DFT results

r2SCAN+rVV10 gives the reaction Ge-H* + Zr(NMe2)4 → Ge-Zr(NMe2)3* + HNMe2 (ligand exchange on a hydrogen-ended surface) on Ge(100)-(2×1), with one H on each dimer atom (1.28 nm² cell) a R(H-N) in the transition-state geometry, new bond of 1.49 Å, a R(Zr-Ge) in the transition-state geometry, new bond of 4.42 Å, a R(Ge-H) in the transition-state geometry, bond broken of 1.72 Å, a R(Zr-N) in the transition-state geometry, bond broken of 2.16 Å and a minimum possible magnitude of the imaginary frequency at the saddle point of 677 cm^-1.
r2SCAN+rVV10 predicts that the reaction N-H* + SiH2(NEt2)2 → N-SiH2(NEt2)* + HNEt2 (first ligand exchange) on NH₂- and H-passivated Si(100)-2×1 with one of each per dimer, lined up on opposite sides of the dimer row (1.18 nm² supercell) (remark: crowded by its periodic images) has a saddle-point distance R(H···N) of the bond formed in the reaction of 1.10 Å, a saddle-point distance R(Si···N) of the bond formed in the reaction of 2.72 Å, a saddle-point distance R(N···H) of the bond broken in the reaction of 1.59 Å and a saddle-point distance R(Si···N) of the bond broken in the reaction of 1.96 Å.